Task: estimate the LDA result for SiC (space group P3m1) (+2% biaxial strain in the (11-20) plane, other dimensions held).
Answer: directionally averaged hole effective mass (harmonic mean) 0.623 m₀
Experiment gives unstrained SiC (α, hexagonal, P63mc) a hole mass of 1 m_e.

Q: What does SG4 give for L12 Ni3Si?
A: The DOS near E_F (about ±0.2 eV) is 0.560 states/eV per atom, the average band velocity magnitude at E_F is 1.491 10⁵ m/s, the polycrystalline shear modulus in the Voigt-Reuss-Hill approximation is 119.0 GPa, the E_VRH is 306.2 GPa, the elastic stiffness coefficient c11 is 351.7 GPa and the elastic stiffness coefficient c12 is 182.8 GPa.
In experiments on Ni3Si (Pm-3m), the Young's modulus is 139.3 GPa.

Task: estimate the r2SCAN result for MgRuIn (space group Amm2) (-3.6% biaxial strain in the (001) plane).
Answer: strain energy E_s 34.57 meV/atom and mean in-plane stress (negative in compression) -9.438 GPa

Q: What does HSE12s give for Hf2Se7TeZr2 (space group Cm) (uniaxial [001] strain of -1%)?
A: The calculated band-gap energy is 0.32 eV.

Task: estimate the rev-vdW-DF2 result for FeRu4CoAl6 (space group Amm2) (remark: not the ground state).
Answer: DOS near E_F (about ±0.4 eV) 0.714 states/eV per atom, spin polarisation in the vicinity of the Fermi level -33.76 % and highest spin moment of any atom 1.612 μB

Q: What does TPSS give for TiMnIr6 (space group P-6m2) (remark: doubtful: it includes the strain energy of another functional's geometry)?
A: The E_f is -0.41 eV per atom.

Q: What does evGW@r2SCAN give for F4O2Rb2Te (space group I4/m) (uniaxial [100] strain of -2.25%)?
A: The strong-absorption edge at α = 10 × 10⁴ cm⁻¹ is 9.415 eV, the R at 589 nm is 2.902 %, the 589 nm refractive index is 1.411, the optical extinction coefficient at a wavelength of 589 nm is 0.000, the 193 nm refractive index is 1.470 and the optical extinction coefficient at a wavelength of 193 nm is 0.000.

Task: estimate the r2SCAN+rVV10 result for La2NiO6V (space group R-3) (remark: doubtful: the run may have ended in a false, metastable or unconverged electronic or spin state).
Answer: DOS near E_F (about ±0.2 eV) 0.468 states/eV per atom and spin polarisation in the vicinity of the Fermi level -100 %

Task: estimate the r2SCAN result for NaHf2Cl6 (space group P-31m).
Answer: density ρ 4.522 g/cm^3, average nearest-neighbor distance ⟨d_NN⟩ 2.566 Å, lattice parameter a 6.018 Å, lattice constant c 6.938 Å and average Hf-site bond length (6 nearest neighbors) 2.541 Å

Task: estimate the revTPSS result for HfO8Si3 (space group C2/m).
Answer: calculated band-gap energy 3.58 eV

Task: estimate the PBEsol result for AsTe3Tl3 (space group R3m).
Answer: lowest Γ-point phonon frequency excluding acoustic modes (imaginary reported as negative) -26.33 cm^-1

Task: estimate the PBEsol result for Al5AsN3P (space group C2221).
Answer: ΔE vs. Imm2 order -0.510 meV/atom

Q: What does HSE06 give for SeTe7Ti4 (space group P3m1) (remark: doubtful: the gap is so narrow that the bands may be crossed or inverted)?
A: The calculated band-gap energy is 0.12 eV.

Task: estimate the PBEsol result for Cu2GeSb2Sr (space group P-3m1) (+2% (0001) biaxial strain).
Answer: average volume per atom 22.2 Å³ per atom

Q: What does HSE06 give for PbRu2Y3 (space group P4/mmm)?
A: The calculated band-gap energy is 0.00 eV.

Q: What does HSE06+D3(BJ) give for C4H16Cl6N2Pt (space group Immm) (uniaxial [100] strain of -2.4%)?
A: The calculated band-gap energy is 3.51 eV.